Density: calculated and measured

CePO4 (P21/c). Calculations give 5.16 g/cm³ with r²SCAN+U. Experiment gives 5.22 g/cm³ (298 K), 5.28 g/cm³ (monazite, natural mineral, mixed rare earths) and 5.23 g/cm³ (monazite, X-ray cell).

Th2Al (I4/mcm). Calculations give 9.65 g/cm³ with PBE, 9.76 g/cm³ with r²SCAN+rVV10 and 9.63 g/cm³ with r2SCAN. Measurements give 9.67 g/cm³.

BaGe2P2 (P42mc). Calculations give 4.57 g/cm³ with r2SCAN, 4.63 g/cm³ with r²SCAN+rVV10 and 4.48 g/cm³ with PBE. Measurements give 4.6 g/cm³ (single crystal, measured density).

ErAl2Ge2 (P-3m1). Calculations give 5.99 g/cm³ with r2SCAN and 5.984 g/cm³ with PBEsol. In the lab it is 6.032 g/cm³ (Al2CaSi2 type, X-ray density, powder XRD Rietveld).